Task: estimate the r²SCAN result for monoclinic Ag4Cu5O10 (space group P2/m).
Answer: formation energy -0.47 eV per atom